Simulation summary

- KNa2Au3P2 (R-3m): r2SCANh volume per atom 23.1 A^3/atom
- rhombohedral Ta4Mo3 (R-3m), (0001) surface plane, 19.6 Å film: optB88-vdW work function 3.98 eV
- trigonal Ho2CN2O2 (P-3m1): DFT (PBEsol) calculated energy band gap 0.44 eV
- tetragonal IrPd3 (I4/mmm), (100) surface plane, 5.8 Å film: PET-MAD-S 1.6 (machine-learned potential) surface formation energy 2.04 J m-2
- K2NiO2 (I4/mmm), (110) surface, 5.5 Å film: HISS calculated energy band gap 4.81 eV
- TlCuBiCl6 (C2): r2SCAN meta-GGA calculated width of the largest electronic gap close to E_F 2.625 eV, calculated highest occupied to lowest unoccupied eigenvalue gap 0.960 eV
- monoclinic LaAl3O6 (C2/c), (001) surface plane, 8.2 Å film: HISS ionization energy 7.56 eV
- RbMgCrBr6 (P312), (11-20) surface, 6.6 Å film: HSE06 hybrid DFT highest spin magnetic moment among all atomic sites 2.949 Bohr magnetons